| compound | case | functional | remark | result |
|---|---|---|---|---|
| monoclinic HfO2(-111) hydroxylated to 2.3 OH/nm² at terminal sites and 2.3 OH/nm² at bridging sites | reaction O-H* + Ru(EtCp)2 → O-Ru(EtCp)* + EtCpH (Ru(EtCp)2 = bis(ethylcyclopentadienyl)ruthenium) at a full inhibitor layer of (dimethylamino)trimethylsilane (bound by SiMe3(NMe2) + H* → SiC3H9* + C2H7N; 3.1 per nm²), 1.31 nm² supercell, gas pressure 10 Pa | transition-state theory on optB88-vdW//r²SCAN+rVV10 | not checked against measurements; crowded by its periodic images; from a constrained structure, not a true saddle; the final products' energy is unknown; with estimated vibrations | log10(net TOF / s⁻¹) at 150 °C, without competing reactions -64.9; log10(net TOF / s⁻¹) at 250 °C, without competing reactions -52.8; log10(net TOF / s⁻¹) at 350 °C, without competing reactions -44.5 |
| TiN(111) terminated by a full O overlayer where the next N plane would sit, with one H per three O | reaction O-H* + Ru(tmm)(CO)3 → O-Ru(CO)3(tmm·H)* (Ru(tmm)(CO)3 = tricarbonyl(trimethylenemethane)ruthenium) at a full inhibitor layer of 3-hexyne (bound by hexyne + H* → C6H11*; 3.1 per nm²), 1.62 nm² supercell, gas pressure 10 Pa | transition-state theory on optB88-vdW//r²SCAN+rVV10 | not checked against measurements; a structure isn't fully relaxed; from a constrained structure, not a true saddle; other bonds change too; the final products' energy is unknown; with estimated vibrations | log10(net TOF / s⁻¹) at 150 °C, without competing reactions -34.0; log10(net TOF / s⁻¹) at 250 °C, without competing reactions -27.5; log10(net TOF / s⁻¹) at 350 °C, without competing reactions -23.2 |
| clean (0001) surface of ruthenium | reaction C11H19O2* + H2 → Hthd + H* at a full inhibitor layer of 2,2,6,6-tetramethyl-3,5-heptanedione (enol) (bound by Hthd → C11H19O2* + ½ H2; 1.9 per nm²), 1.57 nm² supercell, gas pressure 10 Pa | transition-state theory on optB88-vdW//r²SCAN+rVV10 | r2SCAN+rVV10 missed its lab check on layers' densities and losses; a barrierless path may exist; the loss may only thin the layer | log10(net TOF / s⁻¹) at 150 °C, without competing reactions -1.2; log10(net TOF / s⁻¹) at 250 °C, without competing reactions -0.6; log10(net TOF / s⁻¹) at 350 °C, without competing reactions -0.2; log10(net TOF / s⁻¹) at 450 °C, without competing reactions 0.0 |
| amorphous SiO2 film surface with an areal OH density of 4.1/nm² | reaction OH* + Si(OH)(OtBu)3 → C12H27O4Si* + H2O (Si(OH)(OtBu)3 = tris(tert-butoxy)(hydroxy)silane) at a full inhibitor layer of (dimethylamino)trimethylsilane (bound by SiMe3(NMe2) + H* → SiC3H9* + C2H7N; 2.8 per nm²), 1.45 nm² supercell, gas pressure 10 Pa | transition-state theory on optB88-vdW//r²SCAN+rVV10 | not checked against measurements; one patch of a glass that a learned potential made; the slab has a lower form; with estimated vibrations | log10(net TOF / s⁻¹) at 150 °C, without competing reactions -24.7; log10(net TOF / s⁻¹) at 250 °C, without competing reactions -20.6; log10(net TOF / s⁻¹) at 350 °C, without competing reactions -17.8 |
| clean (110) surface of tungsten | reaction [C11H26NSi]* + HfCp(NMe2)3 → NMe2* + [C11H26NSi]Hf(C5H5)(NMe2)2* (HfCp(NMe2)3 = (cyclopentadienyl)tris(dimethylamido)hafnium) at a full inhibitor layer of (dimethylamino)dimethyl(octyl)silane (bound by SiMe2(nOct)(NMe2) → SiC11H26N* + CH3*; 1.3 per nm²), 1.48 nm² supercell, gas pressure 10 Pa | transition-state theory on r²SCAN+rVV10 | not checked against measurements; from a constrained structure, not a true saddle; the final products' energy is unknown; with estimated vibrations | log10(net TOF / s⁻¹) at 150 °C, without competing reactions -47.3; log10(net TOF / s⁻¹) at 250 °C, without competing reactions -39.6; log10(net TOF / s⁻¹) at 350 °C, without competing reactions -34.4 |